Calculated properties

Calculations on Al₂NiPt [Fm-3m] with r2SCAN yield a volume per atom of 13 Å3/atom.

With PBEsol, we obtain for Ni9Pb2Ge [P-3m1] a Hill-averaged shear modulus GH of 72.75 GPa, an isotropic Young's modulus in the Voigt–Reuss–Hill (VRH) scheme of 192.4 GPa, a highest zone-center phonon frequency of the computed cell of 268.2 cm-1, a formation energy referenced to the Pm-3m phases of Ni₃Ge and Ni₃Pb of 25.62 meV atom⁻¹, a Poisson's ratio (Hill) of 0.322 and a longitudinal sound velocity vl (polycrystalline) of 4.960 km/s.

With r2SCAN, we obtain for ReBa₃O₆ [I4/m] a unit-cell parameter a of 6.113 Å, a c-axis lattice parameter of 8.965 Å, a volumetric mass density of 6.883 g/cm³, an avg. NN distance rNN of 2.149 Å and an average distance from Ba to its 6 nearest neighbors of 2.761 Å.

Calculations on La_Ba in Ni₃Ba [P6₃/mmc] (1 in every 8 substituted) with HSEsol yield an electronic density of states near the Fermi level (within about 0.4 eV) of 0.542 states/eV per atom.